Computed values

Formula	Space group	Case	Theory	Remark	Orientationally averaged effective hole mass (harmonic average) [m_e]
C13H10N4O5	C2	at 0.5 GPa	r²SCAN+D3(BJ)-ATM	doubtful	3.328